Calculated properties

Crystal & Space group & Case & Theory & Remark & Result & expt. \\
\hline
hexagonal SrTl2P2 & P63/mmc, no. 194 & - & r2SCAN meta-GGA & without LO-TO splitting & highest phonon wavenumber at q = 0 (without LO–TO splitting) 250 cm-1 & - \\
V2TaSn & Cmcm & -1.5% biaxial strain in the (001) plane & r2SCAN meta-GGA & - & maximum distance from Ta to its first-shell neighbors 3.342 Å; strain along the (001) plane normal 1.122 % & - \\
ZrCuSn & P-6m2 & - & r2SCAN meta-GGA & - & E_f -0.39 eV per atom & - \\
fluorite-type PtIn2 & - & sheared by +1.5% between the [110] and [001] axes & r2SCAN meta-GGA & without LO-TO splitting & highest phonon wavenumber at q = 0 (without LO–TO splitting) 138 cm-1 & - \\
rhombohedral BaPdInGa & R3m, no. 160 & - & r2SCAN meta-GGA & - & mean atomic volume 27.0 Å3/atom & - \\
trigonal MgYAlSi2 & P3m1, no. 156 & - & DFT (PBEsol) & without LO-TO splitting & highest phonon wavenumber at q = 0 (without LO–TO splitting) 366 cm-1 & - \\
tetragonal Hf4PtCu & P4/mmm, no. 123 & - & DFT (PBEsol) & - & elastic modulus C33 172.5 GPa; elastic modulus C44 78.90 GPa; ν_VRH 0.324; longitudinal wave speed c_L in a polycrystal 3.918 km/s; isotropic aggregate V_S 1.998 km/s; θ_D from the mean sound velocity 251.8 K & - \\
trigonal CV2 & P-3m1, no. 164 & - & HISS & - & calculated band gap E_g 0.00 eV & VC0.5 (alloy, orthorhombic, Pbcn): band gap 0 eV (a metal, no gap) \\